Q: What does PBE0-D3(BJ)//ωB97X-D3(BJ) give for the gas-phase ion-pair formation e⁻ + SnMe3Br → SnMe2Br⁺ + CH3⁻ + e⁻ (remark: not checked against measurements)?
A: The 0 K thermochemical limit for the reaction is 9.79 eV.

Q: What does ωB97M-V//PBE0-D3(BJ) give for the gas-phase reaction InH3 + NH3 → InH2(NH2) + H2 (remark: not checked against measurements; the barrier from the reactants' complex may be much higher)?
A: The ΔH‡ (298 K), one step, relative to separated reactants is 76.0 kJ/mol, the one-step Gibbs activation energy at 298 K and 1 bar with respect to the free reactants is 115 kJ/mol, the one-step Gibbs activation energy at 500 K and 1 bar with respect to the free reactants is 141 kJ/mol and the one-step Gibbs activation energy at 700 K and 1 bar with respect to the free reactants is 167 kJ/mol.